First-principles data

formula & space group & system & theory & remark & Ge 2p core-level binding energy shift from the defect-free crystal [eV] \\
\hline
diamond-cubic Ge & Fd-3m & Os on Ge's site, at the measured lattice, charge 0, atom: Ge with 1 Os at 2.38 Å and 3 Ge at 2.47 Å, 2.4 Å from the defect & HSE06 ΔSCF on r²SCAN geometries & such values missed their lab check; one k-point can split like atoms by about 0.3 eV & -0.28 \\